First-principles data

HfO2 (amorphous, 6.7 surface F per nm²), surface O atom (bonded to H and 3 Hf; 3.3 Å below the adsorbate-free surface's top heavy atom) beside reacted HCl (split into Cl (on Hf) and H (on O)), 0.84 nm⁻² coverage | PBEsol ΔSCF on r2SCAN+rVV10 geometries (remark: its lab check passed, but had no case like this; one small patch, and a learned potential made the glass; the surface is metastable, as it has a lower form; other products may be lower) | E_B(O 1s) (adsorbate-free surface E_vac = 0, calibrated to one experimental line) 537.98 eV | O 1s core-level shift with respect to the substrate line 2.20 eV